Computed values

| Compound | Symmetry | System | Functional | Remark | Calculated smallest direct gap [eV] | expt. |
|---|---|---|---|---|---|---|
| NaBC | P6$_{3}$/mmc | +3% biaxial strain in the (0001) plane, other dimensions held | r²SCANh | - | 2.052 | - |
| rubidium rhodium oxide RbRhO$_{2}$ | R$\bar{3}$m | - | LAK | - | 2.178 | - |
| RbScMgBr6 | P312 | - | HSE06 hybrid DFT | - | 4.754 | - |
| Sb$_{2}$GaN$_{2}$As | P3m1 | - | DFT (PBEsol) | - | 0.725 | - |
| indium aluminum nitride In$_{3}$AlN$_{4}$ | P$\bar{4}$3m | - | optB88-vdW | - | 0.564 | - |
| PCl$_{2}$Br | P1 | on the lattice of AsCl2Br | evGW0@r²SCAN | - | 4.850 | - |
| Li$_{5}$PO | P4/mmm | - | DFT-LDA | - | 1.224 | - |
| lithium calcium arsenide LiCaAs | P$\bar{6}$m2 | - | GW (G0W0@PBEsol) | - | 1.895 | - |
| silver mercury aluminum telluride AgHg$_{2}$AlTe$_{4}$ | I$\bar{4}$2m | at 1.5 GPa | r²SCAN+rVV10 | - | 0.640 | - |
| zirconium trisulfide | P2$_{1}$/m | - | HSE06+D3(BJ) | - | 2.025 | smallest direct gap = 2.57 eV (ZrSe3 type, single crystal, E perpendicular to b, optical absorption) |
| mercury zinc selenide HgZnSe$_{2}$ | I$\bar{4}$2d | on the lattice of CdZnSe2 | DFT (PBEsol) | doubtful: the gap is so narrow that the bands may be crossed or inverted | 0.074 | - |
| YInGa2N4 | I-4 | -2.4% biaxial strain in the (001) plane | HSE06 hybrid DFT | - | 2.744 | - |